Calculated properties

ScAl3O6 (Pna2_1) by PBE0 -> theoretical energy band gap 7.73 eV
Ra2InSb2F (P4_2/mcm) by DFT-HSE06 -> theoretical energy band gap 1.45 eV
RaAgAuGeS4 (C2) by DFT-HSE06 -> theoretical energy band gap 1.78 eV
RbLa3Hf4Ta2Te2O24 (P-3) by DFT-HSE06 -> theoretical energy band gap 4.94 eV
Cs2HgSnS4 (C2/m) by DFT-HSE06 -> theoretical energy band gap 2.74 eV
Li2MgO2 (P-3m1) by DFT-HSE06 -> theoretical energy band gap 6.88 eV
Hf2NiRuSb2 (I-42d) by DFT-HSE06 -> theoretical energy band gap 0.76 eV
Cu2ScInO4 (P-3m1) by DFT-HSE06 -> theoretical energy band gap 2.13 eV